## orthorhombic CuLu2CsTeSe3 in Cmc21, #36
r²SCAN+rVV10 results
mean atomic volume: 27.2 Å3/atom

## Cs2MnReN4 in Cmc21
r²SCAN results
magnetic moment: 0.00 μB per atom

## ZrPt3 in P63/mmc
r²SCAN results
compression modulus: 241 GPa

## monoclinic Ga2Si2O7 in P21/c, #14, carriers: electrons
HSE06 results
me* (HSE06, lightest direction): 0.38 m_e
HSE06 electron effective mass along the heaviest direction: 0.46 m_e
assured electron DOS mass mde calculated with the HSE06 hybrid functional: 0.41 m_e
HSE06 Fermi surface complexity factor for electrons: 1
assured Nv*K* for electrons (HSE06): 1
min[E_CB2(k) − E_CB1(k)] for k near the CBM (HSE06): 1.67 eV

## orthorhombic CdGe11Se12 in Pmc21, #26
r²SCAN+rVV10 results
energy relative to competing phases: 24 meV atom⁻¹

## orthorhombic GeOsS in Pmn21, #31
r²SCAN+rVV10 results
formation energy of the most stable exchange antisite pair: 5.10 eV

## monoclinic Sc2SeSCl2 in P2/c, #13
r²SCAN+D4 results
enthalpy of formation: -2.27 eV per atom

## tetragonal SnPt2 in P4/mmm, #123
r²SCAN+rVV10 results
calculated density: 16.78 g/cm3
energy relative to competing phases: 242 meV atom⁻¹
E_coh per atom: 5.47 eV per atom
DOS at the Fermi level: 0.63 per eV per atom

## tetragonal ordered RhGa0.5Al0.5 in P4/mmm, #123, slab: large
RPBE results
Ead of H using RPBE: -0.33 eV
Ead of S using RPBE: -1.24 eV
ΔE_H* − ΔE_S* (RPBE): 0.90 eV

## triclinic Nb4MgO10 in P1, #1
HSE06 results
calculated Eg: 1.26 eV

## hexagonal BeMgSi2C3 in P63/mmc, #194
G0W0@r²SCAN results
calculated direct bandgap Eg,dir (G0W0 with SOC): 4.02 eV
calculated energy of the minimum direct gap above Eg in G₀W₀ with SO coupling: 1.32 eV

## hexagonal Pa7TlO19 in P-6c2, #188
HSE06 results
calculated Eg (direct): 3.04 eV